Relaxed structures from a DFT study of interstitial Ag at the perfect 60° dislocation in Si (Fd-3m)

They can include metastable forms and reference structures, such as a clean host or a free molecule. Learned potentials proposed many of the starting structures, and made any amorphous part.

The defect in the dipole's cell (AgSi576, charge +3), relaxed in r2SCAN:
577
Lattice="18.2425 -18.9558 -1.0481 21.6862 18.9558 0.6063 0 0 15.3992" pbc="T T T"
Ag 29.915 -1.444 -0.362
Si 23.807 -0.405 -0.183
Si 25.95 0.443 -0.184
Si 17.613 -2.76 -0.069
Si 19.83 -16.203 0.009
Si 22.113 -15.407 0.021
Si 20.039 -6.724 0.046
Si 22.249 -5.93 0.045
Si 15.462 -3.598 -0.001
Si 22.067 -3.565 -0.038
Si 24.269 -2.744 -0.016
Si 15.527 -15.404 0.061
Si 15.654 -13.061 0.134
Si 22.272 -13.039 0.071
Si 24.544 -12.28 0.111
Si 17.856 -12.242 0.086
Si 17.892 -9.885 0.104
Si 24.578 -9.889 0.106
Si 20.101 -9.086 0.079
Si 13.495 -6.836 0.142
Si 26.799 -6.682 0.118
Si 15.637 -5.951 0.08
Si 28.694 -3.476 0.115
Si 11.297 -3.173 0.137
Si 13.538 -9.154 0.171
Si 26.832 -9.099 0.166
Si 29.066 -5.848 0.176
Si 11.338 -9.885 0.343
Si 10.894 -0.926 0.327
Si 31.981 -2.547 0.381
Si 9.129 -6.14 0.478
Si 38.816 -0.426 0.513
Si 32.416 -0.22 0.462
Si 34.654 0.475 0.513
Si 6.915 -6.788 0.607
Si 9.146 -3.857 0.594
Si 35.004 2.791 0.732
Si 5.005 -2.745 0.759
Si 30.793 3.842 0.907
Si 33.024 6.765 0.879
Si 5.445 -0.409 0.968
Si 7.715 0.315 1.036
Si 1.161 0.409 0.973
Si 30.807 6.127 1.008
Si 8.404 2.624 1.133
Si 28.598 9.863 1.14
Si 29.064 0.874 1.18
Si 28.645 3.138 1.339
Si 10.843 3.294 1.341
Si 10.841 5.746 1.295
Si 26.439 6.807 1.337
Si 13.089 9.06 1.314
Si 26.4 9.127 1.309
Si 24.309 13.064 1.35
Si 17.675 5.911 1.435
Si 24.292 5.931 1.4
Si 13.094 6.634 1.36
Si 19.888 6.705 1.434
Si 19.838 9.07 1.403
Si 15.347 9.856 1.376
Si 22.05 9.873 1.378
Si 22.103 12.233 1.398
Si 15.403 12.25 1.375
Si 17.678 13.015 1.414
Si 24.474 15.416 1.424
Si 15.618 2.727 1.495
Si 22.303 2.743 1.546
Si 17.829 3.545 1.517
Si 24.456 3.579 1.482
Si 17.864 15.382 1.467
Si 20.144 16.186 1.477
Si 13.971 -0.451 1.671
Si 20.526 -0.414 1.725
Si 16.111 0.391 1.661
Si 22.705 0.401 1.736
Si 27.161 -0.304 1.766
Si 18.769 -15.401 1.947
Si 18.733 -3.57 1.875
Si 14.368 -2.802 1.916
Si 20.917 -2.763 1.868
Si 16.536 -16.235 1.973
Si 18.933 -13.04 2.003
Si 21.17 -12.243 1.997
Si 21.213 -9.875 2.005
Si 16.795 -9.098 2.034
Si 23.449 -9.091 2.022
Si 16.731 -6.745 2.007
Si 23.4 -6.712 1.984
Si 18.915 -5.93 1.963
Si 25.631 -5.898 2.027
Si 12.357 -3.909 2.045
Si 25.447 -3.519 1.967
Si 27.664 -2.637 2.049
Si 14.581 -12.26 2.067
Si 14.611 -9.925 2.095
Si 27.97 -9.924 2.111
Si 30.228 -6.626 2.145
Si 12.434 -6.19 2.117
Si 32.527 -5.894 2.246
Si 10.236 -9.165 2.304
Si 31.222 0.715 2.268
Si 10.229 -6.866 2.366
Si 32.727 -3.515 2.367
Si 35.053 -2.763 2.369
Si 8.132 -2.946 2.549
Si 35.542 -0.425 2.454
Si 37.804 0.381 2.462
Si 5.869 -5.966 2.552
Si 5.948 -3.641 2.656
Si 33.972 3.623 2.673
Si 10.848 -0.892 2.771
Si 31.767 2.944 2.769
Si 34.06 5.95 2.779
Si 2.205 -0.399 2.901
Si 4.488 0.405 2.936
Si 8.572 -0.664 2.958
Si 4.96 2.743 2.996
Si 29.714 6.825 2.98
Si 29.696 9.126 3.04
Si 7.304 3.466 3.06
Si 7.421 5.856 3.093
Si 27.552 6.032 3.242
Si 9.709 6.598 3.197
Si 11.963 9.896 3.22
Si 25.311 9.927 3.226
Si 12.147 2.629 3.321
Si 14.285 5.878 3.306
Si 16.52 6.689 3.347
Si 23.189 6.722 3.323
Si 16.484 9.069 3.311
Si 23.137 9.077 3.298
Si 18.724 9.854 3.328
Si 18.782 12.223 3.339
Si 25.35 12.254 3.262
Si 21.022 13.025 3.332
Si 25.551 2.788 3.425
Si 14.394 3.496 3.384
Si 27.646 3.704 3.37
Si 21.004 5.913 3.366
Si 21.211 15.385 3.395
Si 23.451 16.218 3.375
Si 12.689 0.312 3.5
Si 18.987 2.747 3.464
Si 21.173 3.554 3.451
Si 17.213 -0.421 3.628
Si 19.379 0.399 3.623
Si 23.906 -0.396 3.685
Si 26.077 0.48 3.695
Si 15.472 -3.601 3.845
Si 22.065 -3.562 3.822
Si 11.219 -2.992 3.849
Si 17.621 -2.765 3.79
Si 19.834 -16.198 3.863
Si 15.475 -15.433 3.901
Si 22.112 -15.396 3.872
Si 22.275 -13.03 3.921
Si 17.843 -12.255 3.935
Si 20.097 -9.09 3.928
Si 20.038 -6.725 3.894
Si 15.636 -5.955 3.936
Si 22.25 -5.928 3.896
Si 24.27 -2.745 3.86
Si 15.633 -13.078 3.974
Si 24.547 -12.268 3.959
Si 17.886 -9.894 3.954
Si 24.589 -9.877 3.955
Si 26.845 -9.08 4.016
Si 13.508 -6.874 4.047
Si 26.828 -6.658 3.97
Si 29.08 -5.772 4.035
Si 29.066 -3.329 3.976
Si 13.543 -9.184 4.051
Si 11.336 -9.906 4.199
Si 31.504 -2.633 4.2
Si 32.085 -0.305 4.214
Si 9.139 -6.095 4.315
Si 34.426 0.411 4.331
Si 6.925 -6.761 4.448
Si 9.139 -3.798 4.418
Si 38.832 -0.431 4.376
Si 5.029 -2.747 4.626
Si 34.934 2.735 4.566
Si 33.015 6.744 4.737
Si 1.153 0.416 4.821
Si 30.804 3.783 4.772
Si 5.546 -0.422 4.859
Si 30.802 6.079 4.867
Si 7.886 0.294 4.974
Si 8.437 2.629 4.994
Si 28.601 9.888 4.985
Si 26.427 6.846 5.13
Si 26.396 9.158 5.129
Si 10.858 3.301 5.2
Si 10.848 5.75 5.15
Si 24.294 5.936 5.244
Si 13.098 6.636 5.211
Si 13.089 9.06 5.167
Si 15.347 9.855 5.228
Si 22.051 9.873 5.229
Si 15.398 12.246 5.23
Si 24.315 13.06 5.211
Si 15.606 2.727 5.342
Si 28.722 2.968 5.324
Si 24.447 3.582 5.336
Si 17.671 5.908 5.286
Si 19.885 6.703 5.287
Si 19.838 9.069 5.255
Si 22.105 12.234 5.251
Si 17.675 13.012 5.265
Si 17.879 15.377 5.335
Si 24.489 15.415 5.288
Si 20.152 16.183 5.334
Si 22.296 2.749 5.39
Si 17.824 3.54 5.367
Si 13.837 -0.498 5.494
Si 16.005 0.379 5.495
Si 20.538 -0.415 5.558
Si 22.704 0.407 5.554
Si 18.735 -3.573 5.731
Si 20.917 -2.763 5.723
Si 27.242 -0.328 5.681
Si 16.514 -16.235 5.813
Si 18.756 -15.405 5.794
Si 21.167 -12.244 5.847
Si 23.407 -6.709 5.834
Si 18.922 -5.932 5.814
Si 12.281 -3.74 5.806
Si 25.526 -3.515 5.794
Si 14.367 -2.806 5.753
Si 18.927 -13.044 5.853
Si 14.594 -12.278 5.921
Si 21.214 -9.875 5.855
Si 16.798 -9.099 5.885
Si 23.452 -9.089 5.872
Si 16.738 -6.743 5.858
Si 12.384 -6.063 5.933
Si 25.642 -5.896 5.875
Si 27.779 -2.645 5.857
Si 14.627 -9.952 5.955
Si 27.973 -9.917 5.96
Si 30.228 -6.617 5.986
Si 10.239 -9.146 6.144
Si 32.518 -5.874 6.091
Si 32.642 -3.484 6.131
Si 10.219 -6.844 6.206
Si 34.995 -2.758 6.19
Si 31.375 0.649 6.225
Si 35.478 -0.422 6.252
Si 37.764 0.382 6.287
Si 5.887 -5.962 6.408
Si 8.196 -2.947 6.422
Si 29.095 0.868 6.405
Si 5.996 -3.633 6.519
Si 34.001 3.622 6.533
Si 31.816 2.931 6.635
Si 34.074 5.947 6.632
Si 2.187 -0.396 6.733
Si 4.451 0.417 6.747
Si 4.96 2.749 6.838
Si 29.707 6.845 6.816
Si 8.776 -0.722 6.914
Si 7.304 3.482 6.9
Si 7.421 5.868 6.938
Si 29.7 9.144 6.879
Si 9.709 6.606 7.046
Si 27.575 3.882 7.128
Si 27.503 6.165 7.059
Si 23.143 9.078 7.147
Si 11.962 9.905 7.071
Si 25.329 9.903 7.085
Si 25.369 12.24 7.117
Si 12.151 2.598 7.18
Si 14.391 3.486 7.238
Si 14.281 5.871 7.159
Si 21.011 5.912 7.216
Si 16.516 6.685 7.198
Si 23.198 6.725 7.172
Si 16.481 9.065 7.163
Si 18.72 9.852 7.178
Si 18.776 12.22 7.19
Si 21.017 13.021 7.183
Si 21.207 15.381 7.249
Si 23.44 16.221 7.22
Si 18.988 2.747 7.313
Si 25.56 2.784 7.259
Si 21.176 3.552 7.303
Si 17.209 -0.416 7.442
Si 12.752 0.286 7.423
Si 23.814 -0.407 7.517
Si 19.387 0.399 7.452
Si 25.956 0.435 7.508
Si 17.604 -2.76 7.63
Si 19.83 -16.202 7.709
Si 22.113 -15.404 7.721
Si 20.04 -6.725 7.745
Si 22.252 -5.929 7.744
Si 15.455 -3.598 7.699
Si 22.09 -3.564 7.66
Si 24.302 -2.744 7.681
Si 15.484 -15.436 7.761
Si 15.637 -13.084 7.834
Si 22.276 -13.035 7.77
Si 17.843 -12.254 7.786
Si 24.549 -12.271 7.81
Si 17.887 -9.894 7.804
Si 24.592 -9.877 7.806
Si 20.098 -9.09 7.778
Si 13.493 -6.836 7.841
Si 26.838 -6.651 7.819
Si 15.635 -5.95 7.779
Si 29.091 -3.31 7.839
Si 11.297 -3.173 7.837
Si 13.537 -9.153 7.871
Si 26.848 -9.076 7.866
Si 29.092 -5.761 7.885
Si 11.338 -9.884 8.042
Si 10.895 -0.926 8.027
Si 31.539 -2.637 8.056
Si 32.239 -0.332 8.144
Si 9.129 -6.14 8.178
Si 38.811 -0.427 8.212
Si 34.513 0.394 8.215
Si 6.916 -6.789 8.307
Si 9.146 -3.856 8.294
Si 34.952 2.728 8.426
Si 5.011 -2.746 8.457
Si 30.795 3.838 8.59
Si 33.024 6.767 8.576
Si 5.45 -0.41 8.667
Si 7.719 0.315 8.736
Si 1.158 0.409 8.672
Si 30.81 6.122 8.702
Si 8.406 2.624 8.832
Si 28.598 9.862 8.84
Si 29.046 0.901 8.852
Si 28.643 3.15 9.03
Si 10.844 3.294 9.041
Si 10.842 5.746 8.995
Si 26.437 6.812 9.033
Si 13.088 9.061 9.014
Si 26.399 9.13 9.009
Si 24.311 13.061 9.048
Si 17.675 5.911 9.134
Si 24.293 5.931 9.098
Si 13.094 6.635 9.06
Si 19.888 6.705 9.133
Si 19.839 9.068 9.102
Si 15.344 9.862 9.076
Si 22.051 9.871 9.077
Si 22.105 12.231 9.096
Si 15.393 12.257 9.074
Si 17.669 13.018 9.113
Si 24.484 15.413 9.122
Si 15.618 2.728 9.195
Si 22.302 2.745 9.242
Si 17.828 3.545 9.216
Si 24.455 3.579 9.173
Si 17.841 15.386 9.164
Si 20.13 16.186 9.176
Si 13.97 -0.451 9.371
Si 20.523 -0.414 9.421
Si 16.11 0.391 9.36
Si 22.702 0.403 9.428
Si 27.179 -0.301 9.455
Si 18.761 -15.402 9.643
Si 18.729 -3.571 9.567
Si 25.528 -3.504 9.638
Si 14.365 -2.801 9.617
Si 20.911 -2.763 9.552
Si 16.526 -16.239 9.667
Si 18.931 -13.041 9.701
Si 21.169 -12.241 9.694
Si 21.217 -9.873 9.703
Si 16.792 -9.101 9.732
Si 23.454 -9.084 9.72
Si 16.728 -6.747 9.705
Si 23.411 -6.705 9.68
Si 18.913 -5.932 9.659
Si 25.645 -5.888 9.718
Si 12.354 -3.909 9.745
Si 27.775 -2.614 9.698
Si 14.576 -12.265 9.764
Si 14.609 -9.929 9.793
Si 27.973 -9.922 9.809
Si 30.229 -6.622 9.832
Si 12.433 -6.19 9.817
Si 32.519 -5.881 9.948
Si 10.235 -9.165 10.003
Si 32.642 -3.495 9.992
Si 34.999 -2.763 10.05
Si 31.173 0.704 9.963
Si 10.228 -6.865 10.067
Si 35.517 -0.434 10.134
Si 8.133 -2.947 10.25
Si 37.784 0.378 10.152
Si 5.869 -5.967 10.252
Si 5.95 -3.642 10.357
Si 33.96 3.613 10.365
Si 10.849 -0.893 10.472
Si 31.758 2.927 10.452
Si 34.056 5.941 10.474
Si 2.21 -0.399 10.595
Si 4.492 0.405 10.633
Si 8.573 -0.664 10.658
Si 4.963 2.743 10.693
Si 29.716 6.82 10.675
Si 29.697 9.123 10.739
Si 7.306 3.467 10.758
Si 7.423 5.858 10.791
Si 27.548 6.045 10.943
Si 9.71 6.6 10.896
Si 11.962 9.9 10.92
Si 25.311 9.927 10.928
Si 12.148 2.629 11.021
Si 27.637 3.718 11.05
Si 14.285 5.878 11.005
Si 16.52 6.69 11.046
Si 23.19 6.722 11.021
Si 16.484 9.07 11.008
Si 23.138 9.077 10.997
Si 18.724 9.854 11.025
Si 18.781 12.222 11.033
Si 25.351 12.254 10.963
Si 21.023 13.023 11.029
Si 25.547 2.792 11.118
Si 14.395 3.496 11.084
Si 21.173 3.554 11.149
Si 21.004 5.913 11.066
Si 21.219 15.384 11.081
Si 23.458 16.217 11.068
Si 12.69 0.312 11.201
Si 18.987 2.746 11.163
Si 17.212 -0.422 11.326
Si 19.378 0.399 11.32
Si 23.901 -0.392 11.375
Si 26.07 0.485 11.371
Si 15.472 -3.602 11.543
Si 22.059 -3.564 11.494
Si 17.621 -2.765 11.485
Si 24.26 -2.744 11.501
Si 19.835 -16.197 11.556
Si 15.472 -15.433 11.598
Si 22.113 -15.396 11.567
Si 22.275 -13.03 11.618
Si 17.841 -12.256 11.632
Si 20.096 -9.091 11.625
Si 20.036 -6.726 11.59
Si 15.635 -5.957 11.634
Si 22.248 -5.93 11.587
Si 11.219 -2.993 11.551
Si 15.632 -13.079 11.671
Si 24.547 -12.268 11.656
Si 17.885 -9.895 11.651
Si 24.589 -9.877 11.653
Si 13.541 -9.186 11.749
Si 26.845 -9.08 11.713
Si 13.507 -6.876 11.746
Si 26.828 -6.657 11.664
Si 29.081 -5.772 11.725
Si 29.06 -3.326 11.688
Si 11.335 -9.908 11.897
Si 31.513 -2.634 11.908
Si 32.085 -0.301 11.9
Si 9.138 -6.095 12.016
Si 34.428 0.41 12.022
Si 6.926 -6.762 12.149
Si 9.139 -3.798 12.12
Si 38.837 -0.432 12.056
Si 5.028 -2.746 12.324
Si 34.93 2.735 12.258
Si 33.014 6.74 12.433
Si 1.157 0.416 12.511
Si 30.814 3.774 12.461
Si 5.546 -0.421 12.558
Si 30.8 6.076 12.567
Si 7.886 0.294 12.674
Si 8.438 2.629 12.693
Si 28.601 9.886 12.684
Si 10.848 5.75 12.849
Si 26.426 6.847 12.834
Si 26.396 9.159 12.832
Si 10.858 3.301 12.899
Si 24.293 5.938 12.944
Si 13.099 6.636 12.91
Si 13.091 9.059 12.862
Si 15.348 9.856 12.925
Si 22.051 9.872 12.928
Si 15.401 12.248 12.922
Si 22.105 12.234 12.948
Si 24.315 13.06 12.91
Si 15.607 2.726 13.042
Si 28.718 3.007 13.008
Si 24.444 3.584 13.032
Si 17.671 5.907 12.985
Si 19.886 6.702 12.986
Si 19.838 9.068 12.953
Si 17.679 13.011 12.961
Si 17.889 15.376 12.99
Si 24.489 15.415 12.985
Si 20.16 16.182 13.012
Si 22.294 2.75 13.088
Si 17.824 3.539 13.067
Si 13.838 -0.498 13.194
Si 16.006 0.378 13.195
Si 22.703 0.407 13.249
Si 20.537 -0.415 13.255
Si 18.738 -3.573 13.425
Si 20.92 -2.764 13.409
Si 27.21 -0.318 13.37
Si 16.525 -16.231 13.505
Si 18.763 -15.404 13.489
Si 18.929 -13.043 13.55
Si 21.167 -12.247 13.545
Si 23.392 -6.72 13.529
Si 18.922 -5.932 13.511
Si 12.283 -3.741 13.507
Si 25.412 -3.535 13.456
Si 14.37 -2.807 13.454
Si 27.628 -2.679 13.487
Si 14.595 -12.277 13.62
Si 21.209 -9.879 13.553
Si 16.799 -9.098 13.583
Si 23.446 -9.097 13.569
Si 16.738 -6.743 13.556
Si 12.385 -6.065 13.633
Si 25.623 -5.91 13.563
Si 14.626 -9.951 13.653
Si 27.972 -9.917 13.658
Si 30.236 -6.619 13.667
Si 10.239 -9.148 13.843
Si 32.533 -5.879 13.793
Si 32.748 -3.494 13.778
Si 10.219 -6.846 13.906
Si 35.07 -2.759 13.867
Si 35.515 -0.415 13.931
Si 31.41 0.667 13.917
Si 37.791 0.384 13.975
Si 5.886 -5.961 14.107
Si 8.193 -2.947 14.123
Si 29.08 0.898 14.098
Si 5.992 -3.632 14.219
Si 34.009 3.624 14.231
Si 31.812 2.958 14.348
Si 34.072 5.95 14.33
Si 2.184 -0.395 14.429
Si 4.449 0.417 14.445
Si 4.959 2.749 14.536
Si 29.707 6.842 14.517
Si 8.774 -0.722 14.614
Si 7.303 3.481 14.599
Si 7.42 5.867 14.636
Si 29.7 9.142 14.578
Si 9.71 6.606 14.744
Si 27.573 3.872 14.838
Si 27.504 6.159 14.761
Si 23.143 9.079 14.848
Si 11.966 9.901 14.768
Si 25.328 9.904 14.787
Si 25.367 12.242 14.818
Si 12.151 2.598 14.88
Si 14.392 3.486 14.937
Si 14.282 5.87 14.858
Si 21.011 5.912 14.917
Si 16.517 6.685 14.897
Si 23.198 6.725 14.873
Si 16.482 9.065 14.859
Si 18.721 9.852 14.877
Si 18.78 12.22 14.886
Si 21.018 13.022 14.881
Si 21.204 15.382 14.939
Si 23.437 16.222 14.916
Si 18.99 2.746 15.013
Si 25.55 2.788 14.96
Si 21.177 3.551 15.004
Si 17.211 -0.418 15.143
Si 12.752 0.285 15.122
Si 19.389 0.398 15.152
